First-principles data

cyclo-CCH₂CH₂CHCCH₂CH₂CH_ads at the Ir(111) surface | rev-vdW-DF2 | shortest C–Ir bond length between adsorbate and surface: 2.06 angstrom | max. C-C bond length (adsorbate): 1.54 angstrom